First-principles data

HSE06 run on 4H-SiC, complex formed by a C vacancy defect and a substitutional F impurity at the C site, kk configuration on C sites, total magnetic moment 0 μ_B for q = +3 and 1 μ_B for q = +2, metastable configuration for q = +3 (remark: from an extrapolated curve; such barriers missed their lab check, and real ones can be far lower) finished: electron capture barrier Eb (classical, CCD, initial charge state q = +3) = 1.15 eV
DD-r²SCAN run on indium gallium zinc oxide InGaZnO4 (P2/m), complex formed by a Ga vacancy defect and a substitutional Al impurity at the Zn site, cation-ordered structure, total magnetic moment 1 μB for q = -1 and 0 μB for q = -2 (remark: one charge is never the lowest (negative U); the same atoms are lower as another defect; from an extrapolated curve; such barriers missed their lab check, and real ones can be far lower) finished: classical hole-capture energy barrier from the crossing of the configuration-coordinate curves, initial charge -2 = 0.27 eV